First-principles data

OH-modified Si(111) with one Si–OH bond at every surface Si atom, band of the O-H stretch of OH bonded to Si (3 modes per cell) at the reacting site after the step O-H* + SiMe3(NMe2) → O-SiMe3* + HNMe2, A_cell = 1.2 nm² by rev-vdW-DF2 (remark: an idealized termination; the product may have lower forms) → average length of the stretching bonds 0.976 Å